DFT results

With r2SCAN+rVV10 with HSE06 band edges, we obtain for a Na3AgO2(112)/tetragonal BaTiO3(110) heterostructure a valence-band offset (film minus the substrate) of 2.18 eV and a conduction-band offset (film minus the substrate) of 1.20 eV.
Calculations on an InSb(110)/orthorhombic BaTiO3(010) heterostructure with r2SCAN+rVV10 with HSE06 band edges yield a valence-band offset (film minus the substrate) of 3.06 eV and a conduction-band offset (film minus the substrate) of -0.371 eV.
With r2SCAN+rVV10 with HSE06 band edges, we obtain for a La2TiO5(100)/CuInSe2(110) heterostructure a valence-band offset (film minus the substrate) of -2.50 eV and a conduction-band offset (film minus the substrate) of 1.86 eV.
Calculations on a MgF2(100)/LaP(100) heterostructure with r2SCAN+rVV10 with HSE06 band edges yield a valence-band offset (film minus the substrate) of -7.27 eV and a conduction-band offset (film minus the substrate) of 2.29 eV.
With r2SCAN+rVV10 with HSE06 band edges, we obtain for Fd-3m CoCr2O4(110) on F-43m InAs(110) a valence-band offset (film minus the substrate) of -1.46 eV and a conduction-band offset (film minus the substrate) of 2.10 eV.
Calculations on a NaHoS2(10-14)/InP(110) heterostructure with r2SCAN+rVV10 with HSE06 band edges (remark: 4f levels left out) yield a valence-band offset (film minus the substrate) of -1.15 eV and a conduction-band offset (film minus the substrate) of 0.579 eV.
With r2SCAN+rVV10 with HSE06 band edges, we obtain for a SnO(001)/BaSe(100) heterostructure a valence-band offset (film minus the substrate) of 0.667 eV and a conduction-band offset (film minus the substrate) of -1.76 eV.
With r2SCAN+rVV10 with HSE06 band edges, we obtain for P21/m ZrSe3(001) on I4/mmm Bi2O2Se(103) a valence-band offset (film minus the substrate) of -0.489 eV and a conduction-band offset (film minus the substrate) of -0.491 eV.
With r2SCAN+rVV10 with HSE06 band edges, we obtain for Fm-3m GeTe(100) on P42/nmc ZrO2(001) a valence-band offset (film minus the substrate) of 4.72 eV and a conduction-band offset (film minus the substrate) of -0.687 eV.
With r2SCAN+rVV10 with HSE06 band edges, we obtain for an YF3(010)/ZnSe2(110) heterostructure a valence-band offset (film minus the substrate) of -4.96 eV and a conduction-band offset (film minus the substrate) of 3.70 eV.
With r2SCAN+rVV10 with HSE06 band edges, we obtain for a RbCl(110)/SrGa4O7(001) heterostructure a valence-band offset (film minus the substrate) of -0.389 eV and a conduction-band offset (film minus the substrate) of 1.53 eV.
Calculations on a RbLaS2(0001)/rhombohedral Al2O3(0001) heterostructure, fit 2 with r2SCAN+rVV10 with HSE06 band edges yield a valence-band offset (film minus the substrate) of 2.39 eV and a conduction-band offset (film minus the substrate) of -2.38 eV.
Calculations on a TlAgTe(001)/Ba3V2O8(0001) heterostructure with r2SCAN+rVV10 with HSE06 band edges yield a valence-band offset (film minus the substrate) of 2.84 eV and a conduction-band offset (film minus the substrate) of -1.63 eV.
Calculations on P63/mmc LiO(10-10) on P-3m1 SnS2(0001) with r2SCAN+rVV10 with HSE06 band edges yield a valence-band offset (film minus the substrate) of 0.901 eV and a conduction-band offset (film minus the substrate) of 2.98 eV.
With r2SCAN+rVV10 with HSE06 band edges, we obtain for a MnTe(0001)/rhombohedral Ga2O3(0001) heterostructure a valence-band offset (film minus the substrate) of 1.13 eV and a conduction-band offset (film minus the substrate) of -2.44 eV.
Calculations on a PbS(100)/Ba2ZrO4(001) heterostructure with r2SCAN+rVV10 with HSE06 band edges yield a valence-band offset (film minus the substrate) of 2.60 eV and a conduction-band offset (film minus the substrate) of -1.57 eV.
Calculations on a Si(100)/NaCl(100) heterostructure with r2SCAN+rVV10 with HSE06 band edges yield a valence-band offset (film minus the substrate) of 3.72 eV and a conduction-band offset (film minus the substrate) of -1.85 eV.
Calculations on a Ba2NF(10-14)/cubic BN(100) heterostructure with r2SCAN+rVV10 with HSE06 band edges yield a valence-band offset (film minus the substrate) of 0.895 eV and a conduction-band offset (film minus the substrate) of -3.06 eV.
Calculations on a GdGaO3(001)/CaMg2Bi2(10-11) heterostructure with r2SCAN+rVV10 with HSE06 band edges (remark: 4f levels left out) yield a valence-band offset (film minus the substrate) of -4.50 eV and a conduction-band offset (film minus the substrate) of 0.751 eV.
With r2SCAN+rVV10 with HSE06 band edges, we obtain for a BeO(11-20)/SiC(110) (F-43m) heterostructure a valence-band offset (film minus the substrate) of -3.21 eV and a conduction-band offset (film minus the substrate) of 4.16 eV.
Calculations on Pmmm KAuO2(011) on P42/mnm TiO2(110), fit 3 with r2SCAN+rVV10 with HSE06 band edges yield a valence-band offset (film minus the substrate) of 0.763 eV and a conduction-band offset (film minus the substrate) of 0.288 eV.
Calculations on C2/c Bi2Ti4O11(100) on Fm-3m NaH(100) with r2SCAN+rVV10 with HSE06 band edges yield a valence-band offset (film minus the substrate) of -1.55 eV and a conduction-band offset (film minus the substrate) of -2.89 eV.
Calculations on I-42d AgAlSe2(101) on P63/mmc MoTe2(0001) with r2SCAN+rVV10 with HSE06 band edges yield a valence-band offset (film minus the substrate) of -0.782 eV and a conduction-band offset (film minus the substrate) of 0.322 eV.
With r2SCAN+rVV10 with HSE06 band edges, we obtain for a SrMg2Sb2(10-11)/trigonal GeO2(10-10) heterostructure a valence-band offset (film minus the substrate) of 4.12 eV and a conduction-band offset (film minus the substrate) of -0.0153 eV.